Simulation summary

* Li₂TlZn₄GaS₈ (P4̄2m): hybrid DFT (HSE06) calculated E_gap 2.80 eV
* HgCd₃TeS₃ (Cm): r2SCAN+rVV10 calculated E_gap 0.85 eV